First-principles data

When the Cd_Mg defect (8-fold site) in hexagonal Mg5Au3 (space group P63/mcm) (1 in 20) is calculated with rev-vdW-DF2 (remark: doubtful), the near-Fermi-level density of states (DOS, window half-width ≈ 0.4 eV) is 0.328 states/eV per atom. When the C_N defect (site 1 of 4) in trigonal GaAl4BN6 (space group P3) (1 in 18) is calculated with PBEsol, the substitution energy is 4.89 eV.